Within r²SCAN+rVV10, a polar Pca2_1 HfO2(111) slab between the (0001) faces of two ruthenium electrodes shorted together (6 cation planes thick, hcp Ru strained to fit the film, abrupt single-domain model, polarization counted from cubic fluorite, with 1/2 O removed and 1/2 F added for each outermost cation at its top interface, polarized away from the top interface) (remark: not checked against measurements) is found to have an out-of-plane electric field E_z inside the film (negative if antiparallel to P) of 3.3 MV/cm.
Within r²SCAN+rVV10, a shorted capacitor of tetragonal (P4mm) PbZr0.5Ti0.5O3 (001) between Ni(001) electrodes (17 cation planes thick, ending in PbO, ordered alloy, fcc Ni strained to fit the film, single domain) (remark: not checked against measurements; an interface reacted) is found to have an out-of-plane electric field E_z inside the film (negative if antiparallel to P) of -0.2 MV/cm.
Within LDA on r²SCAN+rVV10 geometries, a shorted capacitor of tetragonal (P4mm) BaTiO3 (001) between Cr(001) electrodes (17 cation planes thick, ending in BaO, bcc Cr strained to fit the film, started as one domain, polarity named as it started) (remark: not checked against measurements; the film split into two opposed domains, so its polarization and field are only means; carriers spilled into the film in r2SCAN+rVV10, so barriers and fields reflect a pinned band edge, not the interface; rough, as the potential in the film isn't linear) is found to have an out-of-plane electric field E_z inside the film (negative if antiparallel to P) of 0.0 MV/cm.
a shorted capacitor of tetragonal (P4mm) BaTiO3 (001) between Pt(001) electrodes (17 cation planes thick, ending in TiO2, fcc Pt strained to fit the film, abrupt single-domain model, with Al in place of all the outermost cations at its top interface, polarized toward the top interface) was studied in LDA on r²SCAN+rVV10 geometries (remark: not checked against measurements; carriers spilled into the film in r2SCAN+rVV10, so barriers and fields reflect a pinned band edge, not the interface), where its out-of-plane electric field E_z inside the film (negative if antiparallel to P) equals -1.5 MV/cm.
Within RPBE on r²SCAN+rVV10 geometries, a shorted Hf0.5Zr0.5O2-based FeCAP (Pca21 phase, (111) orientation) with Ir(111) electrodes (6 cation planes thick, ordered alloy, fcc Ir strained to fit the film, abrupt single-domain model, polarization counted from cubic fluorite, with 1/2 O removed and 1/2 N added for each outermost cation at its top interface, polarized toward the top interface) (remark: not checked against measurements) is found to have an out-of-plane electric field E_z inside the film (negative if antiparallel to P) of -2.1 MV/cm.
a shorted capacitor of polar (Pca21) ZrO2 (001) between Al(111) electrodes (8 cation planes thick, fcc Al strained to fit the film, abrupt single-domain model, polarization counted from cubic fluorite) was studied in PBEsol in Quantum ESPRESSO on r²SCAN+rVV10 geometries (remark: not checked against measurements; the electrode is strained by up to 6.5%), where its out-of-plane electric field E_z inside the film (negative if antiparallel to P) equals 1.3 MV/cm.
a polar Pca2_1 Hf0.5Zr0.5O2(001) slab between the (110) faces of two tungsten electrodes shorted together (8 cation layers thick, ordered alloy, bcc W strained to match the film, abrupt interfaces, single domain, polarization relative to cubic fluorite, 1/6 extra O per outermost cation at the top interface, P pointing toward that interface) was studied in TASK on r²SCAN+rVV10 geometries (remark: not checked against measurements), where its out-of-plane electric field E_z inside the film (negative if antiparallel to P) equals 2.7 MV/cm.
Within LDA on r²SCAN+rVV10 geometries, the short-circuited Ti/wz-Al0.86Sc0.14N/Ti heterostructure with all layers (0001)-oriented (single-domain film of 8 cation layers, zigzag-chain ordering of the minority cation, hcp Ti coherently strained to the film) (remark: not checked against measurements; an interface reacted) is found to have an out-of-plane electric field E_z inside the film (negative if antiparallel to P) of 5.5 MV/cm.
Within RPBE on r²SCAN+rVV10 geometries, a shorted capacitor of polar (Pca21) ZrO2 (001) between W-ended WN(0001) electrodes (8 cation planes thick, NiAs-type WN strained to fit the film, abrupt single-domain model, polarization counted from cubic fluorite) (remark: not checked against measurements; the electrode is strained by up to 6.8%) is found to have an out-of-plane electric field E_z inside the film (negative if antiparallel to P) of 1.2 MV/cm.
Within RPBE on r²SCAN+rVV10 geometries, a short-circuited TiN(111)/ZrO2(001)/TiN(111) capacitor with a polar Pca2_1 film and Ti-terminated electrodes (8 cation planes thick, rock-salt TiN strained to fit the film, abrupt single-domain model, polarization counted from cubic fluorite, with 1 O removed for each outermost cation at its top interface, polarized toward the top interface) (remark: not checked against measurements; a band edge is near the Fermi level in r2SCAN+rVV10, so carriers may spill into the film; the film became distorted at an interface) is found to have an out-of-plane electric field E_z inside the film (negative if antiparallel to P) of -3.6 MV/cm.
Within PBEsol on r²SCAN+rVV10 geometries, a shorted capacitor of tetragonal (P4mm) BaTiO3 (001) on SrO-ended SrRuO3(001) and under Pd(001) (17 cation planes, TiO2-terminated, cubic perovskite SrRuO3 and fcc Pd electrodes strained to the film, abrupt single-domain model, P down after spontaneous switching from P up) (remark: not checked against measurements; sensitive to spin; a band edge is near the Fermi level in r2SCAN+rVV10, so carriers may spill into the film) is found to have an out-of-plane electric field E_z inside the film (negative if antiparallel to P) of -1.0 MV/cm.
a short-circuited RuO2(100)/Hf0.5Zr0.5O2(001)/RuO2(100) capacitor with a polar Pca2_1 film and O-terminated electrodes (8 cation planes thick, ordered alloy, rutile RuO2 strained to fit the film, abrupt single-domain model, polarization counted from cubic fluorite, with 1 O removed for each outermost cation at its top interface, polarized toward the top interface) was studied in TASK on r²SCAN+rVV10 geometries (remark: not checked against measurements; an electrode reconstructed), where its out-of-plane electric field E_z inside the film (negative if antiparallel to P) equals -7.5 MV/cm.
a shorted capacitor of tetragonal (P4mm) PbTiO3 (001) on SrO-ended SrRuO3(001) and under SrO-ended SrMoO3(001) (17 cation planes thick, ending in TiO2, cubic perovskite SrRuO3 and cubic perovskite SrMoO3 strained to fit the film, abrupt single-domain model, polarized away from the top interface, reached by spontaneous reversal from the opposite polarity) was studied in PBEsol on r²SCAN+rVV10 geometries (remark: not checked against measurements; carriers spilled into the film in r2SCAN+rVV10, so barriers and fields reflect a pinned band edge, not the interface), where its out-of-plane electric field E_z inside the film (negative if antiparallel to P) equals -2.8 MV/cm.
Within TASK on r²SCAN+rVV10 geometries, a polar Pca2_1 Hf0.5Zr0.5O2(001) slab between the (110) faces of two niobium electrodes shorted together (8 cation layers, ordered cation arrangement, mismatch taken up by straining the bcc Nb, abrupt interfaces, no domain walls, P = 0 taken at cubic fluorite) (remark: not checked against measurements) is found to have an out-of-plane electric field E_z inside the film (negative if antiparallel to P) of -0.6 MV/cm.
Within r²SCAN+rVV10, a polar Pca2_1 HfO2(001) slab between the (110) faces of two molybdenum electrodes shorted together (8 cation planes thick, bcc Mo strained to fit the film, abrupt single-domain model, polarization counted from cubic fluorite, with 1/2 H added for each outermost cation at its top interface, polarized away from the top interface) (remark: not checked against measurements) is found to have an out-of-plane electric field E_z inside the film (negative if antiparallel to P) of 3.2 MV/cm.
Within LDA on r²SCAN+rVV10 geometries, a shorted capacitor of polar (Pca21) Hf0.5Zr0.5O2 (001) between V(110) electrodes (8 cation planes thick, ordered alloy, bcc V strained to fit the film, abrupt single-domain model, polarization counted from cubic fluorite) (remark: not checked against measurements) is found to have an out-of-plane electric field E_z inside the film (negative if antiparallel to P) of -1.9 MV/cm.
Within RPBE on r²SCAN+rVV10 geometries, a polar Pca2_1 Hf0.5Zr0.5O2(001) slab between the (110) faces of two molybdenum electrodes shorted together (8 cation planes, ordered alloy, bcc Mo strained to fit the film, single-domain abrupt model, P vs cubic fluorite, top-interface electrode layer of Nb instead of Mo, P↑ toward the top) (remark: not checked against measurements) is found to have an out-of-plane electric field E_z inside the film (negative if antiparallel to P) of -1.9 MV/cm.
a shorted capacitor of wurtzite Al0.67Sc0.33N (0001) on Mo(110) and under Ru(0001) (8 cation planes thick, ordered alloy with zigzag chains of the rarer cation, bcc Mo and hcp Ru strained to fit the film, abrupt single-domain model, polarized away from the top interface) was studied in r²SCAN+rVV10 (remark: not checked against measurements), where its out-of-plane electric field E_z inside the film (negative if antiparallel to P) equals -1.2 MV/cm.
Within PBEsol on r²SCAN+rVV10 geometries, a shorted capacitor of wurtzite Al0.86B0.14N (0001) between Si-ended CoSi2(111) electrodes (8 cation planes thick, ordered alloy with zigzag chains of the rarer cation, fluorite-type CoSi2 strained to fit the film, abrupt single-domain model) (remark: not checked against measurements; the electrode is strained by up to 7.1%; an electrode reconstructed) is found to have an out-of-plane electric field E_z inside the film (negative if antiparallel to P) of 1.4 MV/cm.
Within PBEsol on r²SCAN+rVV10 geometries, a short-circuited TiN(111)/Hf0.5Zr0.5O2(001)/TiN(111) capacitor with a polar Pca2_1 film and Ti-terminated electrodes (8 cation planes (ordered alloy), rock-salt TiN under strain to fit the film, abrupt single-domain interfaces, polarization taken relative to cubic fluorite, W for the metal of the electrode's first plane at the top interface, polarized away from the top interface) (remark: not checked against measurements; the film became distorted at an interface) is found to have an out-of-plane electric field E_z inside the film (negative if antiparallel to P) of -4.7 MV/cm.
Within PBEsol on r²SCAN+rVV10 geometries, a polar Pca2_1 HfO2(001) slab between the (110) faces of two tungsten electrodes shorted together (8 cation planes thick, bcc W strained to fit the film, abrupt single-domain model, polarization counted from cubic fluorite, with 1/2 N added for each outermost cation at its top interface, polarized away from the top interface) (remark: not checked against measurements) is found to have an out-of-plane electric field E_z inside the film (negative if antiparallel to P) of 2.2 MV/cm.
Within PBEsol on r²SCAN+rVV10 geometries, a shorted capacitor of tetragonal (P42/nmc) HfO2 (100) between O-ended RuO2(100) electrodes (8 cation planes thick, clamped to the polar phase's lattice, pseudocubic indices, fourfold axis in the plane along the polar phase's long axis, rutile RuO2 strained to fit the film, abrupt single-domain model) (remark: not checked against measurements; the film's middle turned polar; an electrode reconstructed) is found to have a strength of the electric field in the film perpendicular to its plane of 0.4 MV/cm.
Within PBEsol on r²SCAN+rVV10 geometries, a short-circuited TaN(111)/Hf0.5Zr0.5O2(001)/TaN(111) capacitor with a polar Pca2_1 film and Ta-terminated electrodes (8 cation planes thick, ordered alloy, rock-salt TaN strained to fit the film, abrupt single-domain model, polarization counted from cubic fluorite, with 1/2 O removed and 1/2 F added for each outermost cation at its top interface, polarized away from the top interface) (remark: not checked against measurements) is found to have an out-of-plane electric field E_z inside the film (negative if antiparallel to P) of 2.9 MV/cm.
a short-circuited TiC(111)/Hf0.5Zr0.5O2(001)/TiC(111) capacitor with a polar Pca2_1 film and C-terminated electrodes (8 cation planes thick, ordered alloy, rock-salt TiC strained to fit the film, single domain, polarization counted from cubic fluorite) was studied in r²SCAN+rVV10 (remark: not checked against measurements; an electrode reconstructed; an interface reacted), where its out-of-plane electric field E_z inside the film (negative if antiparallel to P) equals 2.8 MV/cm.
a polar Pca2_1 ZrO2(001) slab between the (110) faces of two molybdenum electrodes shorted together (8 cation planes (abrupt, single domain), bcc molybdenum strained to the film, P with respect to cubic fluorite, 1/2 O vacancy and 1/2 F addition per outermost cation at the top interface, P pointing toward the top interface) was studied in RPBE on r²SCAN+rVV10 geometries (remark: not checked against measurements), where its out-of-plane electric field E_z inside the film (negative if antiparallel to P) equals 0.9 MV/cm.
a shorted capacitor of polar (Pca21) Hf0.5Zr0.5O2 (001) between Ru(0001) electrodes (8 cation planes thick, ordered alloy, hcp Ru strained to fit the film, abrupt single-domain model, polarization counted from cubic fluorite) was studied in LDA on r²SCAN+rVV10 geometries (remark: not checked against measurements; the electrode is strained by up to 5.9%), where its out-of-plane electric field E_z inside the film (negative if antiparallel to P) equals 2.5 MV/cm.
Within LDA on r²SCAN+rVV10 geometries, a short-circuited TiN(111)/HfO2(001)/TiN(111) capacitor with a polar Pca2_1 film and Ti-terminated electrodes (8 cation planes thick, rock-salt TiN strained to fit the film, abrupt single-domain model, polarization counted from cubic fluorite, with 1/2 O removed for each outermost cation at its top interface, polarized away from the top interface) (remark: not checked against measurements) is found to have an out-of-plane electric field E_z inside the film (negative if antiparallel to P) of 0.4 MV/cm.
the short-circuited TaC(111)/wz-Zn0.67Mg0.33O(0001)/TaC(111) heterostructure with each electrode terminated by its C plane (film thickness 8 cation planes, less abundant cation ordered in zigzag chains, rock-salt-structured TaC strained in-plane to match the film, atomically sharp interfaces, single-domain state) was studied in r²SCAN+rVV10 (remark: not checked against measurements; a band edge is near the Fermi level in r2SCAN+rVV10, so carriers may spill into the film), where its out-of-plane electric field E_z inside the film (negative if antiparallel to P) equals 10.7 MV/cm.
Within r²SCAN+rVV10, a shorted MFM capacitor with a Pca21 Hf0.5Zr0.5O2(001) ferroelectric layer and LaNiO3(001) electrodes (NiO2 termination) (8 cation planes thick, ordered alloy, cubic perovskite LaNiO3 strained to fit the film, abrupt single-domain model, polarization counted from cubic fluorite) (remark: not checked against measurements; the electrode is strained by up to 6.2%; an electrode reconstructed; a band edge is near the Fermi level in r2SCAN+rVV10, so carriers may spill into the film) is found to have an out-of-plane electric field E_z inside the film (negative if antiparallel to P) of -1.0 MV/cm.
the short-circuited TiN(111)/wz-AlN(0001)/TiN(111) heterostructure with each electrode terminated by its Ti plane (8 cation planes thick, rock-salt TiN strained to fit the film, abrupt single-domain model, with 1 N added for each outermost cation at its top interface, polarized toward the top interface) was studied in RPBE on r²SCAN+rVV10 geometries (remark: not checked against measurements), where its out-of-plane electric field E_z inside the film (negative if antiparallel to P) equals 4.9 MV/cm.
a shorted capacitor of wurtzite Al0.67Sc0.33N (0001) on W(110) and under Al(111) (8 cation planes thick, ordered alloy with zigzag chains of the rarer cation, bcc W and fcc Al strained to fit the film, abrupt single-domain model, polarized away from the top interface) was studied in TASK on r²SCAN+rVV10 geometries (remark: not checked against measurements; an electrode reconstructed), where its out-of-plane electric field E_z inside the film (negative if antiparallel to P) equals 3.1 MV/cm.
a shorted capacitor of tetragonal (P4mm) BaTiO3 (001) on SrO-ended SrRuO3(001) and under Au(001) (17 cation planes, TiO2-terminated, cubic perovskite SrRuO3 and fcc Au electrodes strained to the film, abrupt single-domain model, P down after spontaneous switching from P up) was studied in RPBE on r²SCAN+rVV10 geometries (remark: not checked against measurements; sensitive to the k-mesh; a band edge is near the Fermi level in r2SCAN+rVV10, so carriers may spill into the film), where its out-of-plane electric field E_z inside the film (negative if antiparallel to P) equals -0.2 MV/cm.